Simulation summary

crystal	space group	functional	mean electron effective mass [electron masses]
PbSn2SiO8	No. 12	MGGAC	0.25